DFT results

With RPBE//r²SCAN+rVV10, we obtain for the reaction OH(surface) + 1/2 Cl2(g) → Cl(surface) + 1/2 O2(g) + 1/2 H2(g) on Ge(100)-(2×1), with one OH and one H on each dimer, and every OH on the same side of the row, after replacing 2.3 OH per nm² by Cl (1.28 nm² cell) (remark: r2SCAN+rVV10 missed its lab check on metals) a mean reaction energy between zero coverage and this coverage of 0.90 eV.